At the r²SCAN level, the Ba2Si3O8(100) surface (P2_1/c) shows a specific surface energy of 0.8 J m-2.

According to r²SCAN, the Sr5Pt6Ga6(211) surface (Im-3m) has a specific surface energy of 0.9 J m-2.

At the r²SCAN level, the (101) surface of Cr2RhO6 (P42/mnm) shows a specific surface energy of 1.2 J m-2.

At the r²SCAN level, the Ga3AlO6(0001) surface (R-3) shows a specific surface energy of 1.1 J m-2.

At the r²SCAN level, the (001) surface of CaCdHfS4 (P4122) shows a specific surface energy of 0.6 J m-2.

At the r²SCAN level, the (001) surface of Y2ZrN3 (I4/mmm) shows a specific surface energy of 1.1 J m-2.

According to r²SCAN, the La3Ni8P8(103) surface (P4/mmm) (no spin) has a specific surface energy of 1.0 J m-2.

At the r²SCAN level, the HfTcSi2(110) surface (Pbam) shows a specific surface energy of 1.9 J m-2.

According to r2SCAN+U+rVV10, the CuO2(100) surface (P2_1/c) has a specific surface energy of 0.5 J m-2.

According to r²SCAN, the Hf2ZrTa2Fe2Os5Ir3Al5(112) surface (C2) (no spin) (remark: may be polar) has a specific surface energy of 3.0 J m-2.

According to r2SCAN+rVV10, the (110) surface of Cs2AuF (Pnma) has a specific surface energy of 0.3 J m-2.

According to r²SCAN, the MgInAs(011) surface (P2_1/m) has a specific surface energy of 0.4 J m-2.

According to r2SCAN+rVV10, the LiLa3SnTe3(20-1) surface (Cc) has a specific surface energy of 0.7 J m-2.

At the r²SCAN level, the (001) surface of Zn12As7Te2 (C2/m) shows a specific surface energy of 0.2 J m-2.

At the r²SCAN level, the D019 Co3Pt(20-21) surface shows a specific surface energy of 2.3 J m-2.

According to r²SCAN, the MgMnO3(01-12) surface (R3c) (remark: may be polar) has a specific surface energy of 1.6 J m-2.

According to r2SCAN+rVV10, the CrB2O6(301) surface (I-42m) (no spin) has a specific surface energy of 0.1 J m-2.

At the r²SCAN level, the W2Tc3(201) surface (P4_2/mnm) shows a specific surface energy of 3.3 J m-2.

According to r²SCAN, the Tl2Ca4Te5(0001) surface (P-3m1) has a specific surface energy of 0.1 J m-2.

According to r²SCAN, the ZrSn2(11-20) surface (P6_222) has a specific surface energy of 1.2 J m-2.

At the r²SCAN level, the Cu16Cd7PtSi8Te8S24(221) surface (Cm) shows a specific surface energy of 0.4 J m-2.

According to r2SCAN+rVV10, the (001) surface of Na4CuSc2In3ZrS12 (P21/m) has a specific surface energy of 0.4 J m-2.

According to r2SCAN+rVV10, the Ca3Al2As2Se2(01-18) surface (R-3m) has a specific surface energy of 0.6 J m-2.

According to r²SCAN, the GeSi3(01-13) surface (P-3m1) has a specific surface energy of 1.4 J m-2.

According to r2SCAN+U+rVV10, the (10-12) surface of Tl2TiF6 (P-3m1) has a specific surface energy of 0.3 J m-2.

According to r2SCAN+rVV10, the (001) surface of LaReO4(CO3) (P2_1/c) has a specific surface energy of 0.4 J m-2.

At the r²SCAN level, the (102) surface of Zr5W3Re4Si6 (Amm2) shows a specific surface energy of 2.8 J m-2.

According to r2SCAN+rVV10, the In7AlAs8(210) surface (C2) has a specific surface energy of 0.7 J m-2.

At the r²SCAN level, the Fe5Ga2Si(114) surface (I4/mmm) shows a specific surface energy of 1.5 J m-2.

According to PBEsol, the Cu2SeS(211) surface (I-42d) has a specific surface energy of 0.5 J m-2.

According to r2SCAN+rVV10, the PrNiSb(100) surface (F-43m) (no spin) has a specific surface energy of 1.2 J m-2.

At the r²SCAN level, the Cd16Be3PdS20(111) surface (I-4) (remark: may be polar) shows a specific surface energy of 0.6 J m-2.